Computed values

* amorphous SiO2 with 4.1 OH per nm², reaction O-H* + O-Ti(C5H5)(NMe2)2* → (O)2Ti(C5H5)(NMe2)* + HNMe2 (later ligand exchange; following O-H* + TiCp(NMe2)3 → O-Ti(C5H5)(NMe2)2* + HNMe2; the grafted Ti is bonded to one O of the surface), 1.45 nm² cell: RPBE//r²SCAN+rVV10 (remark: r2SCAN+rVV10 missed its lab check on barriers; one patch of a glass that a learned potential made) activation barrier 0.42 eV, reverse barrier (from the adsorbed products) 0.58 eV, overall barrier (largest rise from any state to a later one, desorption included) 0.42 eV
* β-Si3N4(0001) with 6.0 NH2 and 6.0 NH per nm², reaction N-H* + Ge(OEt)4 → N-Ge(OEt)3* + EtOH (first ligand exchange), 1.50 nm² cell: rev-vdW-DF2//r²SCAN+rVV10 (remark: r2SCAN+rVV10 missed its lab check on barriers) activation barrier (from the adsorbed state) 0.52 eV, transition-state energy (relative to the separated reactants) -0.27 eV, reverse barrier (from the adsorbed products) 0.45 eV, overall barrier (largest rise from any state to a later one, desorption included) 0.52 eV
* (2×1) Si(100) with one fluorine atom chemisorbed on each atom of the surface dimers, etch step (*Si)2SiF2 + Br2(g) → (*Si)SiBrF2 + *SiBr (Br2 breaking the Si-Si back bond; once the site has reacted with 1 F2), 1.18 nm² cell: RPBE//r²SCAN+rVV10 (remark: r2SCAN+rVV10 missed its lab check on barriers; a lower path may exist) activation barrier (from the adsorbed state) 0.81 eV, transition-state energy (relative to the separated reactants) 1.00 eV, reverse barrier 1.01 eV, overall barrier (largest rise from any state to a later one) 1.00 eV
* Ge(111) surface with each topmost Ge atom bonded to one H atom, etch step (*Ge)GeF3 + HF(g) + HF(g) → *GeH + GeF4(g) + HF(g) (HF breaking the last Ge-Ge back bond, with a second HF as the proton's relay; once the site has reacted with 2 HF), 1.25 nm² cell: HSE06-D3(BJ)//r²SCAN+rVV10 (remark: r2SCAN+rVV10 missed its lab check on barriers; other bonds change too) activation barrier (from the adsorbed state) 2.39 eV, transition-state energy (relative to the separated reactants) 1.59 eV
* bare α-Al2O3(0001), reaction Ta(NtBu)(NEt2)3 → Ta(NtBu)(NEt2)2* + NEt2* (dissociative adsorption), 1.37 nm² cell: r²SCAN+rVV10 (remark: this method missed its lab check on barriers) activation barrier (from the adsorbed state) 0.67 eV, transition-state energy (relative to the separated reactants) -3.53 eV, reverse barrier 0.08 eV
* clean (2×2)-reconstructed InN(0001) with indium adatoms, reaction Si2H6(g) → SiH3* + SiH3* (dissociative adsorption; SiH3 goes to the In adatom and SiH3 to the In rest atom) at an adatom and the nearest rest atom (bare In and bare In), 1.30 nm² cell: RPBE//r²SCAN+rVV10 (remark: r2SCAN+rVV10 missed its lab check on barriers; a lower path may exist; its electronic state is in doubt; the surface has already gained unpaired spins) activation barrier (from the adsorbed state) 0.94 eV, overall barrier (largest rise from any state to a later one) 1.06 eV